Calculated properties

crystal	space group	case	theory	result
Bi4Ba3O12	Im-3m	(310) surface plane	DFT (r2SCAN)	surface energy γ 0.79 J m-2
MgSi64	P-43m	without spin polarization	DFT (r2SCAN)	mass density 2.33 g/cm3; cohesive energy per atom 4.58 eV/atom; density of states at the Fermi energy 0.153 per eV per atom
Au2InGa	P21/m	-	r2SCAN+rVV10	cell volume per atom 19.1 Å³/atom
La2CuSe4O12	P21/c	-	DFT (r2SCAN)	modulus of rigidity 22 GPa; modulus of elasticity 58 GPa